DFT results

## V₆Ge₂P (space group P31m), neutral vacancy on the vanadium sublattice (v_V) (14-fold site), pure-element reservoirs, 27-atom supercell
r2SCAN+D3(BJ) results
E_form: 1.49 eV

## GaIr₄Sc₅ (space group P4/mmm), neutral Ga antisite on the Ir site (Ga_Ir) (site 1 of 2), pure-element reservoirs, 40-atom supercell
DFT-PBEsol results
E_form: 0.74 eV

## SnGe₇Se₇Te (space group Pmm2), neutral Sn antisite on the Ge site (Sn_Ge) (site 4 of 5), pure-element reservoirs, 32-atom supercell
hybrid DFT (HSE06) results
remark: doubtful: it includes the strain energy of another functional's geometry
E_form: -0.15 eV

## TiCaP₂O₈ (space group C2/m), neutral P self-interstitial (Pᵢ), pure-element reservoirs, 36-atom supercell
DFT-PBEsol results
E_form: 3.47 eV

## FrTl2Cl3 (space group I4/mmm), neutral Tl-on-Fr antisite, 30-atom cell, from the pure elements
DFT (LDA) results
remark: doubtful: it includes the strain energy of another functional's geometry
E_form: 2.18 eV

## Pt₅Se₈Te₂ (space group P3m1), neutral vacancy on the Pt sublattice (V_Pt) (site 1 of 5), pure-element reservoirs, 45-atom supercell
DFT (LDA) results
remark: doubtful: it includes the strain energy of another functional's geometry
E_form: 2.65 eV

## SnTi₃H (space group Pm3̄m), neutral Sn antisite on the Ti site (Sn_Ti), pure-element reservoirs, 35-atom supercell
hybrid DFT (HSE06) results
remark: doubtful: it includes the strain energy of another functional's geometry
E_form: 0.95 eV

## Zn₄CdSeTe₄ (space group Cm), neutral vacancy on the Te sublattice (V_Te) (site 1 of 4), pure-element reservoirs, 30-atom supercell
PET-OMAD-S (machine-learned potential) results
E_form: 2.71 eV

## AlCaAsO (space group P6₃mc), neutral Ar in an interstitial position (Arᵢ), pure-element reservoirs, 32-atom supercell
DFT-PBEsol results
E_form: 3.63 eV

## K₂B₂S₇ (space group P1̄), neutral vacancy on the S sublattice (V_S) (site 2 of 4), pure-element reservoirs, 44-atom supercell
MS1 results
remark: doubtful: it includes the strain energy of another functional's geometry
E_form: 0.82 eV

## MgSc4RuGa2 (space group R-3m), neutral Sc vacancy (14-fold site), 32-atom cell, from the pure elements
MS0 results
remark: doubtful: it includes the strain energy of another functional's geometry
E_form: 2.73 eV

## WTiHfGe₆ (space group P2), neutral Ti antisite on the W site (Ti_W), pure-element reservoirs, 36-atom supercell
MS0 results
remark: doubtful: it includes the strain energy of another functional's geometry
E_form: -1.60 eV

## Ga₈As₃Sb₅ (space group Amm2), neutral Ga antisite on the As site (Ga_As) (site 2 of 2), pure-element reservoirs, 32-atom supercell
SG4 results
remark: doubtful: it includes the strain energy of another functional's geometry
E_form: 1.38 eV

## ZnCu₂GeS₂Te₂ (space group Fmm2), neutral vacancy on the Ge sublattice (V_Ge), pure-element reservoirs, 32-atom supercell
hybrid DFT (HSE06) results
remark: doubtful: it includes the strain energy of another functional's geometry
E_form: 2.73 eV

## Au₁₁PtSr (space group P1̄), neutral H in an interstitial position (Hᵢ), pure-element reservoirs, 26-atom supercell
vdW-DF3-opt1 results
remark: doubtful: it includes the strain energy of another functional's geometry
E_form: 0.31 eV

## Ga₂Fe₆B (space group P31m), neutral vacancy on the Ga sublattice (V_Ga), pure-element reservoirs, 27-atom supercell
hybrid DFT (HSE06) results
remark: doubtful: it includes the strain energy of another functional's geometry
E_form: 1.22 eV